transition-state theory on optB88-vdW//r2SCAN+rVV10 (no better than guessing on published processes) gives the initial uptake of MoCl5 after the inhibitor butanethiol (100 Pa; a layer with a one-molecule gap in each cell wherever it stays) on bare Cu(111) versus amorphous SiO2 with 4.1 OH per nm² (precursor at 10 Pa) (remark: r2SCAN+rVV10 missed its lab check on sticking probabilities; first steps on ideal surfaces, not a film's selectivity; one patch of a glass that a learned potential made; the limits are for a further step that takes 1 s or no time; the slab has a lower form; this approach missed its lab check on selectivity) a log10 uptake-rate ratio, Cu(111) over SiO2, at 250 °C (lower bound) of -2.2 and an upper bound on log10 of the uptake-rate ratio, Cu(111) to SiO2, at 250 °C of 0.0.